First-principles data

## NaGdSe2 (space group R-3m), (11-20) surface, 6.2 Å film
DFT-r2SCAN results
net magnetic moment: 1.8 μB per atom

## CuSiF6 (space group P-1)
TM results
net magnetic moment: 0.1 μB per atom